DFT results

[r2SCAN+rVV10] Li2Po (Fm-3m): average Bader charge of Li = 0.88 e, average Bader charge of Po = -1.75 e
[r2SCAN] Pt2IrRh3 (P4/mmm, no. 123): DOS at EF = 1.15 per eV per atom
[r2SCAN] CoCaP (C2/m, no. 12): reflectivity (450 nm) = 38 %, reflectivity (550 nm) = 44 %, reflectivity (633 nm) = 46 %, reflectivity (650 nm) = 46 %
[r2SCAN] IrCoYGe2 (I-4m2, no. 119): yttrium electric field gradient (Vzz) = -3.41 ×10²¹ V/m², asymmetry parameter η of the Y EFG tensor = 0.01, cobalt electric field gradient (Vzz) = -3.12 ×10²¹ V/m², asymmetry parameter η of the Co EFG tensor = 0.05, unsigned quadrupole coupling constant (QCC) of Co = 31.6 MHz, highest NQR transition frequency for Co = 6.78 MHz
[r2SCAN] AlIn4Mg3Ba2 (P-4m2, no. 115): color coordinate L* = 79, CIELAB a* (+ red, − green) = -2, b* value = -5, CIELAB chroma C* = 5
[r2SCAN] HfZrRh2 (Amm2): imaginary part of the interband dielectric function at 0.5 eV = 72, imaginary part of the interband dielectric function at 0.75 eV = 43, imaginary part of the interband dielectric function at 1 eV = 26, imaginary part of the interband dielectric function at 1.25 eV = 19, imaginary part of the interband dielectric function at 1.5 eV = 20, imaginary part of the interband dielectric function at 2 eV = 23
[r2SCAN] Zn3AgPt2 (P4/mmm, no. 123): calculated E_gap = 0.00 eV
[r2SCAN] LaFeSi (Pnma): ΔEf = -0.39 eV per atom
[r2SCAN+rVV10] BiLiCs2Br6 (Fm-3m, no. 225): ΔEf = -1.56 eV per atom
[r2SCAN] Al2Mg7Ba3 (R-3m, no. 166): reflection dip wavelength λ_dip = 620 nm, reflectance at the dip = 60 %
[r2SCAN] Ga2Mg4Ca (Cmmm, no. 65): DOS at EF = 0.36 per eV per atom
[r2SCAN] ZnIr3Y2Si4 (P-4m2, no. 115): partial DOS of Y 4d states at EF per eV and Y atom = 0.58, partial DOS of Ir 5d states at EF per eV and Ir atom = 0.51, partial DOS of Zn 3d states at EF per eV and Zn atom = 0.021, partial DOS of Si 3p states at EF per eV and Si atom = 0.31
[r2SCAN with spin–orbit coupling] corderoite (Hg3S2Cl2): VB spin splitting = 40 meV, conduction-band spin splitting Δc = 0.00 meV
[r2SCAN+U] Mn4LiO8 (P2_12_12_1, no. 19): c-axis hole effective mass = 8.9 mₑ, hole mass along the a-axis = 14 mₑ, mh* along b = 15 mₑ
[r2SCAN+rVV10] InCsP2S7 (C2, no. 5): average electron effective mass = 1.80 mₑ
[r2SCAN] Zn5Au6Pd (Cmmm, no. 65) (remark: metallic, and in good metals electrons carry most of the heat): bulk modulus divided by modulus of rigidity = 6.32, longitudinal sound velocity vL = 3.34 km s⁻¹, sound velocity vT (shear mode) = 1.21 km s⁻¹, average acoustic velocity = 1.37 km s⁻¹, Debye temperature θD = 163 K, κL,min = 0.51 W m⁻¹ K⁻¹
[r2SCAN] IrEu2CaO6 (P2_1/c, no. 14): ΔEf = -2.52 eV per atom
[r2SCAN] HfGeSi (Cmcm, no. 63): ΔEf = -0.51 eV per atom
[r2SCAN shifted to the HSE06 gap] RuAsTe (P2_1/c, no. 14): zero-frequency electronic refractive index = 4.01, high-frequency relative permittivity = 16.1, refractive index at a wavelength of 589 nm = 5.04, long-wavelength birefringence = 0.344, Δn(589 nm) = 0.491, direct absorption onset at α = 1 μm⁻¹ = 1.87 eV
[r2SCAN] CsW2O6 (I41/amd): mean atomic spin moment of tungsten including its induced spin density = 0.50 Bohr magnetons
[r2SCAN+rVV10] C18H20N8NiO2 (P-1, no. 2): closest O–H contact distance = 0.97 Å, closest N–H contact distance = 1.03 Å, closest C–H contact distance = 1.08 Å, closest C–N contact distance = 1.16 Å, C–C nearest-neighbor distance = 1.38 Å, closest Ni–C contact distance = 1.83 Å
[HSE06] Hg2NbCl5 (I4mm): maximum absolute local magnetic moment on Nb (atomic-sphere integration) = 0.33 Bohr magnetons
[r2SCAN+U] Eu2CrO3 (Immm): free-carrier plasma frequency = 0.61 eV, vF,rms = 0.63 ×10⁵ m/s, ρ·λ = 101 ×10⁻¹⁶ Ω m², minimum plasma energy ħω_p = 0.31 eV, maximum plasma frequency = 0.88 eV, product of resistivity and electron mean free path along the most favourable axis = 58.1 ×10⁻¹⁶ Ω m²
[HSE06] rocksalt InN: calculated smallest direct gap = 1.83 eV, calculated E_gap with SO coupling = 0.95 eV [expt.: InN (P63mc): band gap = 0.7 eV (300 K, direct); InN (wurtzite, P63mc): band gap = 0.7 eV (298 K, approximate)]